Computed values

* θ-alumina [C2/m, No. 12], defect pair of F at the O position and F at the O position, charge +1, spin 1/2, on the O site with 3 Al at a mean 1.83 Å and the O site with 3 Al at a mean 1.79 Å, about C1 symmetry, nucleus: O with 3 Al at 1.75 to 1.86 Å, 3.39 Å from the atom with the most spin: r²SCAN on HSE06 geometries (remark: this charge is never the stable one) electric quadrupole interaction constant eQV_zz/h of O-17 2.92 MHz, Voronoi spin population of the atom 0.057 electrons
* monoclinic HfO2 [P21/c], Lu on Hf's site next to Nb on Hf's site, charge +1, spin 1/2, about C1 symmetry, nucleus: O with 3 Hf at 2.06 to 2.16 Å, 2.65 Å from the atom with the most spin: HSE06 (remark: the sign means little, as η is near 1) electric quadrupole interaction constant eQV_zz/h of O-17 1.05 MHz, nuclear quadrupole coupling asymmetry η 0.99
* baddeleyite (zirconia), Ru at the Zr position, charge -3, spin 1/2, about C1 symmetry, nucleus: O with 3 Zr at 2.07 to 2.16 Å, 2.99 Å from the atom with the most spin: r²SCAN on HSE06 geometries (remark: this charge is never the stable one) electric quadrupole interaction constant eQV_zz/h of O-17 -0.55 MHz, Voronoi spin population of the atom 0.029 electrons
* HZO [Pc, No. 7], defect pair of Sc at the Hf position and Sc at the Hf position, polar orthorhombic phase, Hf and Zr in alternate (001) planes, charge -1, spin 1/2, about C1 symmetry, nucleus: O with 1 Hf at 2.02 Å, 1 Zr at 2.12 Å and 1 Sc at 2.16 Å, 2.68 Å from the atom with the most spin: r²SCAN on HSE06 geometries (remark: this charge is never the stable one; the sign means little, as η is near 1) electric quadrupole interaction constant eQV_zz/h of O-17 0.71 MHz
* beta-Ga2O3 [C2/m], Mo on Ga's site, charge +2, spin 1/2, on the Ga site with 6 O at a mean 2.00 Å, about Cs symmetry, nucleus: O with 1 Mo at 1.91 Å and 2 Ga at 1.93 Å, 1.91 Å from the atom with the most spin: r²SCAN on HSE06 geometries electric quadrupole interaction constant eQV_zz/h of O-17 3.63 MHz, Voronoi spin population of the atom -0.014 electrons